Simulation summary

HSE03 predicts that a (10$\bar{1}$0) surface slab of PdGdSb (~8 Å thick) has a magnetic moment of 2.34 μB/atom.
r2SCAN meta-GGA predicts that the (010) surface plane of NiMnIn$_2$O$_6$ in P2$_1$/c (5.3 Å thin film) (remark: doubtful: two programs disagree under PBEsol) has a magnetic moment of 0.50 μB/atom.
OFR2 gives MoMnInScO$_6$ in R3 a magnetic moment of 0.70 μB/atom.
optB88-vdW predicts that Pb$_2$ZnRh$_4$Fe in P4/mmm has a magnetic moment of 0.48 μB/atom.
r2SCAN+D3(BJ) predicts that a 2D sheet of VHf$_2$S$_6$ in R$\bar{3}$ (2 layers thick) has a magnetic moment of 0.11 μB/atom.
PBEsol+SOC gives CsCl-type TlSm a magnetic moment of 2.94 μB/atom.
DFT-LDA gives the (001) surface plane of PtNi in I4$_1$/amd (3.8 Å thin film) a magnetic moment of 0.58 μB/atom.
DFT (PBEsol) predicts that the (001) surface plane of IrK$_2$Cl$_2$Br$_4$ in C2/m (11.7 Å thin film) has a magnetic moment of 0.11 μB/atom.
r2SCAN meta-GGA predicts that the (100) surface plane of In$_2$Co in Fddd (7.7 Å thin film) has a magnetic moment of 0.44 μB/atom.
HSE12s predicts that the (10$\bar{1}$0) surface plane of CoScGe in P$\bar{6}$2m (5.5 Å thin film) has a magnetic moment of 0.55 μB/atom.
DFT-LDA gives the (001) surface of CoPt in P4/nmm (21.7 Å film) a magnetic moment of 1.03 μB/atom.
r2SCAN meta-GGA gives Sn$_2$Fe$_4$U in P4$_2$/mnm (remark: doubtful) a magnetic moment of 0.98 μB/atom.